{"formula": "MgZnS2", "sg": "I-42d", "xc": "an estimate of the branch point (r2SCAN)", "branch-point energy E_BP above the valence-band edge [eV]": 2.04}